Calculated properties

We ran HSE06@PBE on CdZnW2O8 in P2 and found that its theoretical energy gap is 4.70 eV.
We ran HSE06@PBE on LaAs₃O₈ in Cm and found that its theoretical energy gap is 3.68 eV.